Relaxed structures from a DFT study of Ni(CH2CHCH2)Cp adsorbed on Si-terminated NiSi2(111) precovered with 5.2 CH2CHCH2 per nm²

They can include metastable forms and reference structures, such as a clean host or a free molecule. Learned potentials proposed many of the starting structures, and made any amorphous part.

A slab (C26H40Ni37Si72), relaxed in rev-vdW-DF2 with the first 54 atoms held:
175
Lattice="11.5344 0 0 -5.7672 9.9891 0 0 0 35" pbc="T T F"
Si 0 2.22 6
Si 3.845 2.22 6
Si 7.69 2.22 6
Si -1.922 5.55 6
Si 1.922 5.55 6
Si 5.767 5.55 6
Si -3.845 8.879 6
Si 0 8.879 6
Si 3.845 8.879 6
Ni 1.922 1.11 6.785
Ni 5.767 1.11 6.785
Ni 9.612 1.11 6.785
Ni 0 4.44 6.785
Ni 3.845 4.44 6.785
Ni 7.69 4.44 6.785
Ni -1.922 7.769 6.785
Ni 1.922 7.769 6.785
Ni 5.767 7.769 6.785
Si 0 0 7.57
Si 3.845 0 7.57
Si 7.69 0 7.57
Si -1.922 3.33 7.57
Si 1.922 3.33 7.57
Si 5.767 3.33 7.57
Si -3.845 6.659 7.57
Si 0 6.659 7.57
Si 3.845 6.659 7.57
Si 1.922 1.11 9.139
Si 5.767 1.11 9.139
Si 9.612 1.11 9.139
Si 0 4.44 9.139
Si 3.845 4.44 9.139
Si 7.69 4.44 9.139
Si -1.922 7.769 9.139
Si 1.922 7.769 9.139
Si 5.767 7.769 9.139
Ni 0 0 9.924
Ni 3.845 0 9.924
Ni 7.69 0 9.924
Ni -1.922 3.33 9.924
Ni 1.922 3.33 9.924
Ni 5.767 3.33 9.924
Ni -3.845 6.659 9.924
Ni 0 6.659 9.924
Ni 3.845 6.659 9.924
Si 0 2.22 10.709
Si 3.845 2.22 10.709
Si 7.69 2.22 10.709
Si -1.922 5.55 10.709
Si 1.922 5.55 10.709
Si 5.767 5.55 10.709
Si -3.845 8.879 10.709
Si 0 8.879 10.709
Si 3.845 8.879 10.709
Si -1.904 3.31 12.288
Si 1.959 3.308 12.284
Si 5.804 3.327 12.302
Si -3.825 6.661 12.291
Si 0.018 6.658 12.288
Si 3.869 6.659 12.287
Si -5.733 9.961 12.279
Si -1.882 9.979 12.296
Si 1.957 9.982 12.299
Ni 0.03 2.184 13.017
Ni -1.91 5.537 13.031
Ni 1.938 5.538 13.009
Ni 5.791 5.567 13.032
Ni 0.041 8.864 13.045
Ni 3.886 8.869 13.036
Ni 3.88 2.21 13.05
Ni 7.729 2.212 13.066
Ni -3.804 8.875 13.053
Si 0.017 4.412 13.729
Si 1.962 1.105 13.845
Si 5.803 1.091 13.81
Si 9.642 1.075 13.849
Si 3.877 4.444 13.799
Si 7.684 4.443 13.821
Si -1.884 7.756 13.815
Si 1.974 7.761 13.839
Si 5.799 7.773 13.881
Si 0.056 2.196 15.414
Si 1.926 5.51 15.39
Si 3.927 2.226 15.518
Si 7.736 2.203 15.541
Si -1.893 5.497 15.469
Si 5.759 5.604 15.508
Si 0.09 8.841 15.519
Si 3.916 8.81 15.506
Si -3.727 8.875 15.477
Ni 0.015 4.389 15.962
Ni 3.846 4.459 16.047
Ni 2 1.118 16.124
Ni 5.831 1.067 16.052
Ni 9.665 1.081 16.109
Ni 7.683 4.437 16.065
Ni -1.827 7.713 16.066
Ni 2.005 7.705 16.102
Ni 5.905 7.829 16.177
Si 0.052 0.082 16.841
Si -1.887 3.324 16.908
Si 1.937 3.368 16.904
Si -3.742 6.611 16.893
Si 0.066 6.577 16.9
Si -1.848 9.959 16.95
Si 5.764 3.351 16.951
Si 2 9.912 16.951
Si 3.156 6.264 17.54
C 5.826 7.52 18.251
H 5.16 5.541 18.616
C 4.725 6.551 18.596
H 4.471 2.414 18.739
C 1.835 3.964 18.725
C 0.5 6.201 18.73
C 7.216 7.025 18.66
H 5.626 8.5 18.712
C 5.493 2.826 18.822
C 9.38 3.428 18.82
C 1.874 5.503 18.82
C 7.704 0.022 18.881
H 6.167 1.968 18.93
H 8.294 3.23 18.888
C -1.873 9.764 18.894
H -1.9 8.668 19.03
H 7.873 1.093 19.089
H -2.028 4.475 19.142
H -3.705 7.826 19.092
H 0.944 3.535 19.21
H 2.707 3.532 19.241
H -0.294 5.607 19.212
H 0.907 9.774 19.191
H 4.859 0.123 19.289
H 1.764 0.238 19.251
H 10.166 1.441 19.341
H 0.544 7.173 19.252
H 7.2 6.176 19.361
H 3.95 9.278 19.407
C 2.778 0.441 19.62
H 4.355 6.75 19.62
C -1.412 2.477 19.695
C 2.894 9.211 19.693
H 2.3 5.763 19.809
C 5.575 3.666 20.047
H 4.759 4.377 20.215
H -2.195 6.705 20.574
C 2.932 1.272 20.657
C 2.558 8.485 20.766
C -0.82 2.777 20.857
H 7.336 2.831 20.919
C 6.513 3.547 20.997
H 6.28 9.08 20.995
H 3.919 1.521 21.057
H 2.07 1.736 21.141
H 1.52 8.409 21.105
H -0.806 3.794 21.256
H -0.327 2.003 21.449
H 3.312 7.966 21.361
H 5.798 6.458 21.477
H -2.611 5.241 21.621
C -2.323 6.294 21.582
H -1.417 8.822 21.675
H 6.486 4.16 21.9
C 6.375 8.572 21.951
C 6.127 7.19 22.21
Ni -3.417 7.601 22.6
C -1.553 8.307 22.633
C -1.634 6.888 22.676
C -4.68 9.137 23.168
H 1.415 0.176 23.306
H -1.214 8.858 23.513
H -1.373 6.32 23.574
C 6.337 6.935 23.615
H 6.208 5.978 24.113
C 6.789 8.132 24.204
H -4.463 8.276 25.243

A slab (C26H40Ni37Si72), relaxed in rev-vdW-DF2 with the first 54 atoms held:
175
Lattice="11.5344 0 0 -5.7672 9.9891 0 0 0 35" pbc="T T F"
Si 0 2.22 6
Si 3.845 2.22 6
Si 7.69 2.22 6
Si -1.922 5.55 6
Si 1.922 5.55 6
Si 5.767 5.55 6
Si -3.845 8.879 6
Si 0 8.879 6
Si 3.845 8.879 6
Ni 1.922 1.11 6.785
Ni 5.767 1.11 6.785
Ni 9.612 1.11 6.785
Ni 0 4.44 6.785
Ni 3.845 4.44 6.785
Ni 7.69 4.44 6.785
Ni -1.922 7.769 6.785
Ni 1.922 7.769 6.785
Ni 5.767 7.769 6.785
Si 0 0 7.57
Si 3.845 0 7.57
Si 7.69 0 7.57
Si -1.922 3.33 7.57
Si 1.922 3.33 7.57
Si 5.767 3.33 7.57
Si -3.845 6.659 7.57
Si 0 6.659 7.57
Si 3.845 6.659 7.57
Si 1.922 1.11 9.139
Si 5.767 1.11 9.139
Si 9.612 1.11 9.139
Si 0 4.44 9.139
Si 3.845 4.44 9.139
Si 7.69 4.44 9.139
Si -1.922 7.769 9.139
Si 1.922 7.769 9.139
Si 5.767 7.769 9.139
Ni 0 0 9.924
Ni 3.845 0 9.924
Ni 7.69 0 9.924
Ni -1.922 3.33 9.924
Ni 1.922 3.33 9.924
Ni 5.767 3.33 9.924
Ni -3.845 6.659 9.924
Ni 0 6.659 9.924
Ni 3.845 6.659 9.924
Si 0 2.22 10.709
Si 3.845 2.22 10.709
Si 7.69 2.22 10.709
Si -1.922 5.55 10.709
Si 1.922 5.55 10.709
Si 5.767 5.55 10.709
Si -3.845 8.879 10.709
Si 0 8.879 10.709
Si 3.845 8.879 10.709
Si -1.905 3.304 12.285
Si 1.954 3.308 12.283
Si 5.803 3.325 12.302
Si -3.825 6.664 12.291
Si 0.02 6.661 12.285
Si 3.873 6.658 12.287
Si -5.734 9.959 12.278
Si -1.887 9.982 12.298
Si 1.959 9.974 12.299
Ni 0.025 2.18 13.022
Ni 3.875 2.216 13.048
Ni -1.905 5.536 13.02
Ni 1.939 5.541 13.006
Ni 5.793 5.568 13.04
Ni 0.037 8.864 13.046
Ni 3.89 8.862 13.042
Ni 7.728 2.199 13.065
Ni -3.809 8.877 13.057
Si 0.019 4.412 13.718
Si 1.96 1.106 13.848
Si 5.795 1.091 13.81
Si 3.874 4.446 13.801
Si 7.692 4.436 13.788
Si -1.889 7.754 13.812
Si 1.972 7.764 13.841
Si 9.641 1.065 13.857
Si 5.8 7.774 13.902
Si 0.05 2.187 15.42
Si -1.894 5.487 15.448
Si 1.919 5.52 15.381
Si 3.914 2.245 15.511
Si 7.728 2.169 15.537
Si 5.768 5.602 15.516
Si 0.073 8.837 15.521
Si 3.923 8.794 15.525
Si -3.733 8.885 15.482
Ni 0.016 4.389 15.948
Ni 7.691 4.405 16.022
Ni 1.997 1.126 16.131
Ni 5.8 1.065 16.053
Ni 9.662 1.064 16.121
Ni 3.847 4.481 16.052
Ni -1.846 7.699 16.061
Ni 1.995 7.711 16.102
Ni 5.92 7.815 16.213
Si 0.055 0.079 16.871
Si -1.88 3.316 16.882
Si 1.935 3.373 16.89
Si 5.771 3.372 16.922
Si -3.739 6.575 16.877
Si 0.057 6.576 16.894
Si 1.978 9.914 16.964
Si -1.86 9.957 16.954
Si 3.166 6.235 17.534
C 5.865 7.427 18.307
C 1.785 3.967 18.706
C 0.493 6.22 18.726
C 4.577 6.747 18.71
C 7.15 6.675 18.661
H 5.91 8.436 18.744
H 5.868 1.901 18.796
H 4.359 2.784 18.81
C 5.45 2.918 18.791
H 8.299 3.164 18.824
C 9.37 3.433 18.79
C 1.857 5.502 18.811
H -3.014 8.956 18.803
C -2.063 9.51 18.845
C 7.553 0.129 18.886
H 7.709 1.212 19.03
H -1.265 8.773 19.044
H -2.105 4.491 19.098
H 6.952 5.673 19.065
H 0.73 9.903 19.122
H 0.867 3.558 19.156
H -0.307 5.646 19.227
H 4.796 5.791 19.218
H 0.562 7.198 19.231
H 2.625 3.511 19.252
H 10.244 1.501 19.367
H -3.74 7.21 19.374
H 4.04 7.364 19.449
C -1.401 2.538 19.704
H 3.753 9.481 19.651
H 2.29 5.749 19.802
C 2.674 9.385 19.826
C 3.635 0.551 19.915
H 1.541 0.913 19.867
C 5.905 3.595 20.035
H 6.985 3.7 20.182
C 2.506 1.136 20.332
H 4.579 0.83 20.398
H 6.27 9.079 20.849
C -0.871 2.896 20.879
C 2.247 8.677 20.878
H 4.014 3.891 20.97
C 5.102 3.983 21.036
H -1.925 7.575 21.005
H 2.508 1.877 21.134
H 1.181 8.574 21.103
H 8.371 5.401 21.159
H -0.942 3.918 21.259
H -0.348 2.169 21.505
H 5.119 6.737 21.561
H 2.947 8.195 21.563
C 6.232 8.653 21.848
H 5.513 4.412 21.951
C -1.962 7.608 22.099
C -3.144 5.526 22.246
C 5.631 7.43 22.224
Ni -3.87 7.34 22.614
H -1.41 8.432 22.557
H 8.018 4.672 22.818
C -2.201 6.415 22.835
C -4.693 9.21 23.029
H 1.649 0.144 23.061
C 5.824 7.256 23.65
H -1.845 6.285 23.861
C 6.523 8.38 24.147
H 5.472 6.408 24.233
H -4.708 8.547 25.177

A slab (C26H40Ni37Si72), relaxed in rev-vdW-DF2 with the first 54 atoms held:
175
Lattice="11.5344 0 0 -5.7672 9.9891 0 0 0 35" pbc="T T F"
Si 0 2.22 6
Si 3.845 2.22 6
Si 7.69 2.22 6
Si -1.922 5.55 6
Si 1.922 5.55 6
Si 5.767 5.55 6
Si -3.845 8.879 6
Si 0 8.879 6
Si 3.845 8.879 6
Ni 1.922 1.11 6.785
Ni 5.767 1.11 6.785
Ni 9.612 1.11 6.785
Ni 0 4.44 6.785
Ni 3.845 4.44 6.785
Ni 7.69 4.44 6.785
Ni -1.922 7.769 6.785
Ni 1.922 7.769 6.785
Ni 5.767 7.769 6.785
Si 0 0 7.57
Si 3.845 0 7.57
Si 7.69 0 7.57
Si -1.922 3.33 7.57
Si 1.922 3.33 7.57
Si 5.767 3.33 7.57
Si -3.845 6.659 7.57
Si 0 6.659 7.57
Si 3.845 6.659 7.57
Si 1.922 1.11 9.139
Si 5.767 1.11 9.139
Si 9.612 1.11 9.139
Si 0 4.44 9.139
Si 3.845 4.44 9.139
Si 7.69 4.44 9.139
Si -1.922 7.769 9.139
Si 1.922 7.769 9.139
Si 5.767 7.769 9.139
Ni 0 0 9.924
Ni 3.845 0 9.924
Ni 7.69 0 9.924
Ni -1.922 3.33 9.924
Ni 1.922 3.33 9.924
Ni 5.767 3.33 9.924
Ni -3.845 6.659 9.924
Ni 0 6.659 9.924
Ni 3.845 6.659 9.924
Si 0 2.22 10.709
Si 3.845 2.22 10.709
Si 7.69 2.22 10.709
Si -1.922 5.55 10.709
Si 1.922 5.55 10.709
Si 5.767 5.55 10.709
Si -3.845 8.879 10.709
Si 0 8.879 10.709
Si 3.845 8.879 10.709
Si 7.723 0.004 12.296
Si -1.898 3.337 12.294
Si 1.959 3.308 12.274
Si 5.798 3.331 12.299
Si -3.837 6.656 12.323
Si 0.011 6.663 12.281
Si 3.896 6.655 12.286
Si -5.706 9.965 12.303
Si -1.907 9.961 12.302
Ni 0.039 2.202 13.01
Ni 3.874 2.191 13.012
Ni 1.953 5.541 12.981
Ni -1.901 5.562 13.025
Ni 0.026 8.877 13.024
Ni 3.904 8.864 13.034
Ni 7.72 2.233 13.053
Ni 5.777 5.546 13.102
Ni -3.814 8.857 13.115
Si 9.65 1.094 13.746
Si 0.028 4.443 13.747
Si 1.957 7.751 13.712
Si 5.789 1.105 13.81
Si 3.85 4.4 13.772
Si 1.971 1.106 13.86
Si 7.728 4.459 13.852
Si -1.879 7.759 13.879
Si 5.801 7.766 13.956
Si 0.067 2.222 15.395
Si 2.034 5.53 15.359
Si 3.939 2.227 15.507
Si 7.74 2.222 15.505
Si -1.835 5.554 15.51
Si 0.077 8.852 15.483
Si 3.952 8.911 15.507
Si 5.909 5.646 15.641
Si -3.738 8.93 15.627
Ni 2.026 7.808 15.914
Ni 5.846 1.061 16.05
Ni 9.682 1.143 15.976
Ni 0.107 4.438 15.977
Ni 4.049 4.458 15.991
Ni 1.999 1.22 16.126
Ni 7.792 4.45 16.111
Ni -1.798 7.745 16.147
Ni 5.843 7.852 16.258
Si 2.012 9.96 16.849
Si -1.803 3.331 16.859
Si 5.89 3.296 16.932
Si 0.234 6.598 16.901
Si 3.943 0.019 16.985
Si 0.059 0.154 16.999
Si 3.632 6.533 17.014
Si -3.719 6.686 17.062
Si 1.346 3.153 17.499
H 3.576 3.884 18.372
C 2.554 4.226 18.584
C 2.531 5.777 18.557
C 1.104 6.376 18.622
C -1.304 3.138 18.695
C 7.938 0.017 18.769
C -0.008 0.895 18.787
C 0.062 2.432 18.808
C 5.765 2.893 18.83
H 3.947 8.663 18.839
H 4.798 2.365 18.898
H -3.164 9.364 18.869
C -2.237 9.967 18.88
H 8.302 1.045 18.954
H 6.538 2.132 19.005
C -3.637 6.583 18.997
H -1.237 4.166 19.095
H 1.139 7.363 19.107
H 3.24 0.993 19.203
H 7.875 5.497 19.189
H 0.465 5.726 19.249
H 1.166 9.95 19.216
H 0.862 0.472 19.314
H 10.64 0.529 19.326
H 9.444 2.631 19.284
H -2.651 6.953 19.321
H 5.777 7.025 19.393
C 3.098 9.029 19.429
H 3.064 6.124 19.462
H 2.336 3.889 19.621
H -0.916 8.347 19.573
C 6.793 7.253 19.74
H 0.491 2.723 19.788
H 5.152 4.789 19.796
C -1.268 9.357 19.824
C 5.855 3.951 19.87
C 2.963 8.592 20.687
C -4.586 8.096 20.769
C 6.725 3.929 20.886
H -1.088 5.386 20.874
H 7.447 3.114 21.002
C -0.831 9.93 20.952
H 3.678 7.893 21.126
H -3.595 8.361 21.149
H 4.621 0.947 21.244
H 1.412 5.212 21.281
H 6.089 8.554 21.264
H 2.137 8.917 21.325
H 10.06 1.76 21.355
H 6.758 4.734 21.624
H -0.143 9.412 21.623
H 1.188 1.594 21.839
C -1.194 5.463 21.96
C -0.967 2.022 22.279
C 1.175 5.289 22.347
H -2.206 5.682 22.309
C 0.422 1.936 22.532
Ni -0.212 3.912 22.746
C -0.075 5.829 22.759
H 2.041 5.364 23.009
C 9.937 2.52 23.481
H 8.872 2.709 23.597
H -0.199 6.316 23.731
C 0.647 2.375 23.892
H 1.618 2.434 24.379
C -0.607 2.669 24.489
H -0.77 3.021 25.504

A slab (C26H40Ni37Si72), relaxed in rev-vdW-DF2 with the first 54 atoms held:
175
Lattice="11.5344 0 0 -5.7672 9.9891 0 0 0 35" pbc="T T F"
Si 0 2.22 6
Si 3.845 2.22 6
Si 7.69 2.22 6
Si -1.922 5.55 6
Si 1.922 5.55 6
Si 5.767 5.55 6
Si -3.845 8.879 6
Si 0 8.879 6
Si 3.845 8.879 6
Ni 1.922 1.11 6.785
Ni 5.767 1.11 6.785
Ni 9.612 1.11 6.785
Ni 0 4.44 6.785
Ni 3.845 4.44 6.785
Ni 7.69 4.44 6.785
Ni -1.922 7.769 6.785
Ni 1.922 7.769 6.785
Ni 5.767 7.769 6.785
Si 0 0 7.57
Si 3.845 0 7.57
Si 7.69 0 7.57
Si -1.922 3.33 7.57
Si 1.922 3.33 7.57
Si 5.767 3.33 7.57
Si -3.845 6.659 7.57
Si 0 6.659 7.57
Si 3.845 6.659 7.57
Si 1.922 1.11 9.139
Si 5.767 1.11 9.139
Si 9.612 1.11 9.139
Si 0 4.44 9.139
Si 3.845 4.44 9.139
Si 7.69 4.44 9.139
Si -1.922 7.769 9.139
Si 1.922 7.769 9.139
Si 5.767 7.769 9.139
Ni 0 0 9.924
Ni 3.845 0 9.924
Ni 7.69 0 9.924
Ni -1.922 3.33 9.924
Ni 1.922 3.33 9.924
Ni 5.767 3.33 9.924
Ni -3.845 6.659 9.924
Ni 0 6.659 9.924
Ni 3.845 6.659 9.924
Si 0 2.22 10.709
Si 3.845 2.22 10.709
Si 7.69 2.22 10.709
Si -1.922 5.55 10.709
Si 1.922 5.55 10.709
Si 5.767 5.55 10.709
Si -3.845 8.879 10.709
Si 0 8.879 10.709
Si 3.845 8.879 10.709
Si 1.943 3.288 12.287
Si 5.795 3.327 12.3
Si 9.616 3.3 12.28
Si -3.821 6.66 12.281
Si 0.037 6.657 12.272
Si 3.883 6.658 12.295
Si -5.732 9.948 12.288
Si -1.877 9.978 12.294
Si 1.968 9.972 12.299
Ni 3.873 2.208 13.04
Ni -1.9 5.543 12.999
Ni 1.954 5.523 12.994
Ni 0.05 8.858 13.04
Ni -0.017 2.159 13.054
Ni 7.712 2.198 13.053
Ni 5.808 5.57 13.053
Ni -3.796 8.864 13.053
Ni 3.898 8.87 13.074
Si 0.024 4.412 13.672
Si 1.954 1.094 13.813
Si 5.787 1.081 13.821
Si 3.894 4.434 13.8
Si 7.706 4.431 13.782
Si 1.978 7.745 13.822
Si -1.874 7.754 13.809
Si 9.6 1.059 13.915
Si 5.812 7.777 13.918
Si -0.001 2.155 15.44
Si -1.824 5.521 15.375
Si 1.994 5.497 15.362
Si 3.899 2.228 15.506
Si 7.671 2.176 15.489
Si 5.819 5.6 15.524
Si 0.108 8.823 15.483
Si -3.679 8.876 15.476
Si 3.942 8.818 15.569
Ni 0.087 4.376 15.891
Ni 7.757 4.403 16.019
Ni 5.774 1.048 16.076
Ni 1.966 1.124 16.075
Ni 3.92 4.461 16.054
Ni -1.793 7.696 16.074
Ni 2.038 7.674 16.08
Ni 9.546 1.108 16.24
Ni 5.965 7.839 16.227
Si -1.85 3.412 16.779
Si 0.068 0.06 16.901
Si 5.818 3.313 16.911
Si 1.987 3.356 16.874
Si 0.112 6.55 16.862
Si -3.688 6.561 16.874
Si 1.89 9.836 16.999
Si -1.889 9.943 16.959
Si 3.253 6.232 17.514
C 9.831 1.513 18.319
C 5.957 7.436 18.301
C 10.899 0.489 18.644
C -1.377 2.966 18.555
C 7.168 6.58 18.644
H -0.307 3.136 18.687
C 2.034 3.941 18.719
C 0.521 6.051 18.669
C 4.587 6.934 18.714
H 6.144 8.418 18.742
H -3.176 8.932 18.705
H 8.855 1.304 18.755
C 5.676 3.345 18.842
C 1.95 5.476 18.791
H 0.545 8.969 18.812
C -2.307 9.602 18.831
C 1.341 9.727 18.89
H 6.609 0.71 19.033
H 5.179 4.315 19.019
H -0.242 5.351 19.049
H 6.908 5.57 18.969
H 4.652 9.573 19.043
H 4.952 2.566 19.132
H 3.017 3.61 19.09
H 4.017 7.747 19.198
H 2.264 1.383 19.285
H 7.751 3.877 19.334
H 0.428 6.964 19.276
H -1.501 9.004 19.285
H 0.108 0.841 19.383
H -1.92 3.431 19.387
H 1.288 3.456 19.373
H -3.716 7.028 19.41
H 4.681 6.158 19.502
C 3.073 0.763 19.683
C 6.91 3.266 19.674
H 2.343 5.781 19.781
C 2.207 9.459 20.075
H 8.722 0.234 20.307
H -2.101 5.798 20.514
C 7.054 2.551 20.795
H 1.383 7.635 20.83
C 3.618 1.084 20.863
C 2.118 8.434 20.933
H -4.87 8.705 20.923
H 6.254 1.92 21.185
H -1.104 8.001 21.196
H 4.421 0.486 21.302
H 3.277 1.953 21.429
H 7.99 2.562 21.359
H 5.979 6.136 21.499
C -2.155 5.561 21.582
H -2.488 4.549 21.821
H 2.79 8.371 21.792
C 6.774 8.2 21.879
C 6.416 6.858 22.186
C -1.193 7.66 22.233
C -1.341 6.273 22.508
Ni -3.082 7.085 22.463
H -0.741 8.318 22.979
C -4.163 8.747 23.058
H -3.742 9.746 23.143
H -1.03 5.835 23.46
C 6.693 6.615 23.585
H 6.511 5.681 24.11
C -4.268 7.784 24.124
H -3.919 7.923 25.143

A slab (C26H40Ni37Si72), relaxed in rev-vdW-DF2 with the first 54 atoms held:
175
Lattice="11.5344 0 0 -5.7672 9.9891 0 0 0 35" pbc="T T F"
Si 0 2.22 6
Si 3.845 2.22 6
Si 7.69 2.22 6
Si -1.922 5.55 6
Si 1.922 5.55 6
Si 5.767 5.55 6
Si -3.845 8.879 6
Si 0 8.879 6
Si 3.845 8.879 6
Ni 1.922 1.11 6.785
Ni 5.767 1.11 6.785
Ni 9.612 1.11 6.785
Ni 0 4.44 6.785
Ni 3.845 4.44 6.785
Ni 7.69 4.44 6.785
Ni -1.922 7.769 6.785
Ni 1.922 7.769 6.785
Ni 5.767 7.769 6.785
Si 0 0 7.57
Si 3.845 0 7.57
Si 7.69 0 7.57
Si -1.922 3.33 7.57
Si 1.922 3.33 7.57
Si 5.767 3.33 7.57
Si -3.845 6.659 7.57
Si 0 6.659 7.57
Si 3.845 6.659 7.57
Si 1.922 1.11 9.139
Si 5.767 1.11 9.139
Si 9.612 1.11 9.139
Si 0 4.44 9.139
Si 3.845 4.44 9.139
Si 7.69 4.44 9.139
Si -1.922 7.769 9.139
Si 1.922 7.769 9.139
Si 5.767 7.769 9.139
Ni 0 0 9.924
Ni 3.845 0 9.924
Ni 7.69 0 9.924
Ni -1.922 3.33 9.924
Ni 1.922 3.33 9.924
Ni 5.767 3.33 9.924
Ni -3.845 6.659 9.924
Ni 0 6.659 9.924
Ni 3.845 6.659 9.924
Si 0 2.22 10.709
Si 3.845 2.22 10.709
Si 7.69 2.22 10.709
Si -1.922 5.55 10.709
Si 1.922 5.55 10.709
Si 5.767 5.55 10.709
Si -3.845 8.879 10.709
Si 0 8.879 10.709
Si 3.845 8.879 10.709
Si 7.724 0.005 12.296
Si -1.898 3.338 12.294
Si 1.958 3.308 12.274
Si 5.799 3.332 12.299
Si -3.837 6.657 12.324
Si 0.011 6.664 12.28
Si 3.897 6.655 12.286
Si -5.706 9.966 12.303
Si -1.907 9.962 12.302
Ni 0.039 2.203 13.01
Ni 3.874 2.192 13.013
Ni 1.952 5.541 12.98
Ni -1.9 5.563 13.025
Ni 0.027 8.878 13.023
Ni 3.905 8.866 13.035
Ni 7.721 2.234 13.053
Ni 5.778 5.547 13.104
Ni -3.814 8.859 13.114
Si 1.957 7.751 13.708
Si 5.79 1.107 13.808
Si 9.651 1.097 13.751
Si 0.029 4.443 13.75
Si 3.85 4.401 13.769
Si 1.97 1.108 13.859
Si 7.731 4.459 13.854
Si -1.878 7.76 13.877
Si 5.802 7.768 13.956
Si 0.067 2.227 15.398
Si 2.036 5.532 15.357
Si 3.94 2.229 15.505
Si 7.745 2.226 15.507
Si -1.832 5.555 15.512
Si 0.079 8.855 15.481
Si 3.956 8.918 15.508
Si 5.913 5.647 15.641
Si -3.738 8.934 15.624
Ni 2.03 7.812 15.909
Ni 5.85 1.064 16.048
Ni 9.685 1.15 15.982
Ni 0.109 4.439 15.982
Ni 4.052 4.46 15.987
Ni 1.999 1.224 16.124
Ni 7.798 4.451 16.115
Ni -1.797 7.749 16.143
Ni 5.843 7.854 16.258
Si 2.014 9.963 16.848
Si -1.797 3.335 16.882
Si 5.893 3.298 16.929
Si 0.237 6.602 16.895
Si 3.942 0.026 16.975
Si 0.06 0.158 17.003
Si 3.642 6.539 17.003
Si -3.717 6.69 17.056
Si 1.349 3.156 17.503
H 3.58 3.884 18.375
C 2.542 5.783 18.543
C 2.56 4.233 18.58
C 1.113 6.379 18.611
C -1.29 3.142 18.722
C 7.943 0.017 18.77
C -0.001 0.894 18.793
C 0.076 2.431 18.822
C 5.767 2.902 18.827
H 3.962 8.68 18.845
H 4.807 2.362 18.895
H -3.159 9.365 18.861
C -2.238 9.978 18.868
H 8.313 1.043 18.953
H 6.549 2.152 19.011
C -3.625 6.584 18.99
H -1.218 4.168 19.128
H 1.147 7.367 19.095
H 3.231 1 19.194
H 7.894 5.498 19.182
H 0.482 5.722 19.237
H 1.172 9.955 19.219
H 0.868 0.466 19.317
H 10.647 0.535 19.336
H 9.465 2.629 19.315
H -2.639 6.959 19.305
H 3.076 6.132 19.446
H 5.79 7.021 19.399
C 3.1 9.027 19.428
H -0.882 8.381 19.53
H 2.334 3.913 19.62
C 6.808 7.249 19.741
H 0.518 2.711 19.799
H 5.138 4.808 19.765
C -1.256 9.376 19.803
C 5.838 3.969 19.86
C 2.95 8.565 20.675
C -4.565 8.086 20.774
C 6.684 3.953 20.897
H -0.808 6.529 20.947
C -0.826 9.941 20.938
H 7.397 3.134 21.036
H 3.666 7.866 21.113
H -3.572 8.351 21.148
H 4.605 0.947 21.246
H 6.111 8.539 21.275
H 2.107 8.864 21.303
H 1.615 5.897 21.397
H 6.7 4.761 21.63
H -0.126 9.426 21.597
C -1.075 5.771 21.69
H -2.146 5.583 21.796
C -0.139 4.759 22.047
C 1.221 5.176 22.12
H -0.464 3.789 22.436
H 1.963 4.513 22.572
Ni -0.004 6.201 23.31
H -1.564 8.51 23.759
H 1.135 8.796 23.75
C -0.844 7.849 24.235
C 0.567 7.999 24.223
C 1.112 6.871 24.923
C -1.172 6.677 25.021
H 2.17 6.668 25.066
H -2.177 6.313 25.218
C 0.032 6.097 25.469
H 0.134 5.197 26.069
